Simulation summary

crystal	symmetry	functional	remark	result	measured
chromium sesquisulfide	C2/m	r2SCAN+rVV10	-	largest atom-resolved magnetic moment 2.77 μB; volume magnetization μ_0M 0.00 T; energy of the lowest non-ferromagnetic order relative to the ferromagnetic state -25.3 meV per magnetic atom	Cr2S3 (β, R-3): ordered moment = 1.82 μB (for Cr, 4.2 K, Cr III site)
La3MgSb2	P-4m2	DFT-r2SCAN	-	largest atom-resolved magnetic moment 0.28 μB; volume magnetization μ_0M 0.10 T; absolute DOS spin polarization at E_F 23 %	-
LiCrSe2	Pnnm	DFT-r2SCAN	the magnetic order is undecided	largest atom-resolved magnetic moment 2.94 μB; volume magnetization μ_0M 0.49 T; absolute DOS spin polarization at E_F 97 %; energy of the lowest non-ferromagnetic order relative to the ferromagnetic state -0.1 meV per magnetic atom	-
ScFeP	Pnma	r2SCAN+rVV10	-	largest atom-resolved magnetic moment 2.42 μB; volume magnetization μ_0M 0.54 T; absolute DOS spin polarization at E_F 70 %; energy of the lowest non-ferromagnetic order relative to the ferromagnetic state 47 meV per magnetic atom	-
Li2RhCu	R-3m	DFT-r2SCAN	the magnetic order is undecided	largest atom-resolved magnetic moment 0.34 μB; volume magnetization μ_0M 0.00 T; absolute DOS spin polarization at E_F 0.0 %; energy of the lowest non-ferromagnetic order relative to the ferromagnetic state -0.5 meV per magnetic atom	-
LiRh2Zn	Fm-3m	DFT-r2SCAN	the magnetic order is undecided	largest atom-resolved magnetic moment 0.17 μB; volume magnetization μ_0M 0.08 T; absolute DOS spin polarization at E_F 39 %; energy of the lowest non-ferromagnetic order relative to the ferromagnetic state 2 meV per magnetic atom	-
Pb2FeVO6	Cm	r2SCAN+U	-	largest atom-resolved magnetic moment 3.75 μB; volume magnetization μ_0M 0.00 T; energy of the lowest non-ferromagnetic order relative to the ferromagnetic state -78.5 meV per magnetic atom	-
Cr2IrB2	P4/mbm	DFT-PBEsol	-	largest atom-resolved magnetic moment 1.14 μB; volume magnetization μ_0M 0.00 T; absolute DOS spin polarization at E_F 0.0 %; energy of the lowest non-ferromagnetic order relative to the ferromagnetic state -37 meV per magnetic atom	-
Sc2Ru3Si	P6_3/mmc	DFT-r2SCAN	the magnetic order is undecided	largest atom-resolved magnetic moment 0.69 μB; volume magnetization μ_0M 0.22 T; absolute DOS spin polarization at E_F 5 %; energy of the lowest non-ferromagnetic order relative to the ferromagnetic state 2.2 meV per magnetic atom	-
TiSn	P6/mmm	DFT-r2SCAN	-	largest atom-resolved magnetic moment 0.78 μB; volume magnetization μ_0M 0.00 T; absolute DOS spin polarization at E_F 0.0 %; energy of the lowest non-ferromagnetic order relative to the ferromagnetic state -11.3 meV per magnetic atom	-
AgFeSe2	Pna2_1	DFT-r2SCAN	-	largest atom-resolved magnetic moment 3.45 μB; volume magnetization μ_0M 0.00 T; energy of the lowest non-ferromagnetic order relative to the ferromagnetic state -454 meV per magnetic atom	-
Li3Cu4CoO8	C2/m	DFT-r2SCAN	-	largest atom-resolved magnetic moment 0.66 μB; volume magnetization μ_0M 0.13 T; absolute DOS spin polarization at E_F 64 %; energy of the lowest non-ferromagnetic order relative to the ferromagnetic state 4 meV per magnetic atom	-
V2FeH2	I4/mmm	DFT-r2SCAN	-	largest atom-resolved magnetic moment 2.90 μB; volume magnetization μ_0M 0.00 T; absolute DOS spin polarization at E_F 0.0 %; energy of the lowest non-ferromagnetic order relative to the ferromagnetic state -60.6 meV per magnetic atom	-
Na3FeF6	R3	r2SCAN+U	the magnetic order is undecided	largest atom-resolved magnetic moment 4.09 μB; volume magnetization μ_0M 0.00 T; energy of the lowest non-ferromagnetic order relative to the ferromagnetic state 0.0 meV per magnetic atom	-
BaFe4As12 skutterudite	-	DFT-r2SCAN	-	largest atom-resolved magnetic moment 0.88 μB; volume magnetization μ_0M 0.08 T; absolute DOS spin polarization at E_F 95 %; energy of the lowest non-ferromagnetic order relative to the ferromagnetic state 15 meV per magnetic atom	-
Ca3Sb	P6_3/m	DFT-r2SCAN	-	largest atom-resolved magnetic moment 0.21 μB; volume magnetization μ_0M 0.15 T; absolute DOS spin polarization at E_F 64 %; energy of the lowest non-ferromagnetic order relative to the ferromagnetic state 75 meV per magnetic atom	-
ZnNiO2	R-3m	r2SCAN+U	-	largest atom-resolved magnetic moment 1.68 μB; volume magnetization μ_0M 0.00 T; energy of the lowest non-ferromagnetic order relative to the ferromagnetic state -6.5 meV per magnetic atom	-
Li12BaGe4	Im-3	DFT-r2SCAN	the magnetic order is undecided	largest atom-resolved magnetic moment 0.09 μB; volume magnetization μ_0M 0.03 T; absolute DOS spin polarization at E_F 39 %; energy of the lowest non-ferromagnetic order relative to the ferromagnetic state 3 meV per magnetic atom	-
MoAu2	P6/mmm	DFT-r2SCAN	-	largest atom-resolved magnetic moment 1.79 μB; volume magnetization μ_0M 0.00 T; absolute DOS spin polarization at E_F 0.0 %; energy of the lowest non-ferromagnetic order relative to the ferromagnetic state -99 meV per magnetic atom	-
ZrTiNb2	F-43m	DFT-r2SCAN	-	largest atom-resolved magnetic moment 1.14 μB; volume magnetization μ_0M 0.25 T; absolute DOS spin polarization at E_F 23 %; energy of the lowest non-ferromagnetic order relative to the ferromagnetic state 62.2 meV per magnetic atom	-
Rb2MnF6	Fm-3m	DFT-r2SCAN	-	largest atom-resolved magnetic moment 2.44 μB; volume magnetization μ_0M 0.23 T; energy of the lowest non-ferromagnetic order relative to the ferromagnetic state 0.0 meV per magnetic atom	-
LiTi2Al3	Cmmm	DFT-r2SCAN	the magnetic order is undecided	largest atom-resolved magnetic moment 0.35 μB; volume magnetization μ_0M 0.00 T; absolute DOS spin polarization at E_F 0.0 %; energy of the lowest non-ferromagnetic order relative to the ferromagnetic state -2 meV per magnetic atom	-
LiCa2BC2	P4/mbm	DFT-r2SCAN	-	largest atom-resolved magnetic moment 0.08 μB; volume magnetization μ_0M 0.01 T; absolute DOS spin polarization at E_F 82 %; energy of the lowest non-ferromagnetic order relative to the ferromagnetic state 21 meV per magnetic atom	-
Ti3SnC	Pm-3m	r2SCAN+rVV10	-	largest atom-resolved magnetic moment 0.41 μB; volume magnetization μ_0M 0.00 T; absolute DOS spin polarization at E_F 0.0 %; energy of the lowest non-ferromagnetic order relative to the ferromagnetic state -11 meV per magnetic atom	-
CaMn2As2	P-3m1	DFT-r2SCAN	-	largest atom-resolved magnetic moment 4.05 μB; volume magnetization μ_0M 0.00 T; energy of the lowest non-ferromagnetic order relative to the ferromagnetic state -329 meV per magnetic atom	-
La2CoN3	Immm	r2SCAN+rVV10	-	largest atom-resolved magnetic moment 1.50 μB; volume magnetization μ_0M 0.28 T; absolute DOS spin polarization at E_F 69 %; energy of the lowest non-ferromagnetic order relative to the ferromagnetic state 7.9 meV per magnetic atom	-
Li4(O2)F3	C2/m	DFT-r2SCAN	-	largest atom-resolved magnetic moment 0.28 μB; volume magnetization μ_0M 0.00 T; energy of the lowest non-ferromagnetic order relative to the ferromagnetic state -6 meV per magnetic atom	-
NbTe2	P63/mmc	DFT-r2SCAN	the magnetic order is undecided	largest atom-resolved magnetic moment 0.67 μB; volume magnetization μ_0M 0.00 T; absolute DOS spin polarization at E_F 0.0 %; energy of the lowest non-ferromagnetic order relative to the ferromagnetic state 0.0 meV per magnetic atom	-
NiCr2Se2S2	C2/m	DFT-HSE06	-	largest atom-resolved magnetic moment 2.93 μB; volume magnetization μ_0M 0.00 T; energy of the lowest non-ferromagnetic order relative to the ferromagnetic state -29 meV per magnetic atom	-
Pa2Sb3Te	P4mm	r2SCAN+rVV10	the magnetic order is undecided	largest atom-resolved magnetic moment 0.97 μB; volume magnetization μ_0M 0.13 T; absolute DOS spin polarization at E_F 38 %; energy of the lowest non-ferromagnetic order relative to the ferromagnetic state 1 meV per magnetic atom	-
HfCoGe	P-62m	DFT-r2SCAN	-	largest atom-resolved magnetic moment 1.28 μB; volume magnetization μ_0M 0.00 T; absolute DOS spin polarization at E_F 0.0 %; energy of the lowest non-ferromagnetic order relative to the ferromagnetic state -67 meV per magnetic atom	-
NaVSb2	P-6m2	r2SCAN+rVV10	-	largest atom-resolved magnetic moment 1.31 μB; volume magnetization μ_0M 0.03 T; absolute DOS spin polarization at E_F 5 %; energy of the lowest non-ferromagnetic order relative to the ferromagnetic state -37 meV per magnetic atom	-